Computed values

formula & case & theory & remark & Gibbs energy of the third intermediate relative to the separated reactants (with the bond whole and a new group other than water on the metal, 25 °C) [kJ/mol] & Gibbs energy of the fourth transition state relative to the separated reactants (Mo-O breaks, 25 °C) [kJ/mol] & Gibbs energy of the product complex relative to the separated reactants (25 °C) [kJ/mol] \\
\hline
the aqueous cleavage of the Mo-O bond of MoO2(OH)-OMoO2OH (a cluster model of MoO3) by HF2⁻ & 4 further explicit waters, etchant at 1 mol/L, a path on which the metal first binds the new group & PBE0-D3(BJ)/SMD//B3LYP-D4 & this method missed its lab check; includes the metal's uptake of water; the metal may hold too few waters; forms with a further bridge, which can be much lower, were left out & -26.6 & -12.8 & -35.3 \\